DFT results

α-Al2O3 (R-3c), zinc–hydrogen complex (Zn_Al–H_i), charge +2, spin 1, about C1 symmetry, nucleus: Al with 6 O at 1.82 to 2.00 Å, 3.25 Å from the atom with the most spin
functional: DD-PBE0 on HSE06 geometries
remark: the isotropic part lacks core polarization
isotropic ²⁷Al hyperfine coupling a: -13.2 MHz
axial ²⁷Al hyperfine coupling b (A∥ = a + 2b): 0.63 MHz